First-principles data

r²SCAN run on melt-quenched amorphous Al24B7Ni55Ti14 (remark: a learned potential made the glass) finished: density = 6.493 g/cm³, mean coordination = 12.0, mean bond length = 2.548 Å, formation energy = -0.396 eV/atom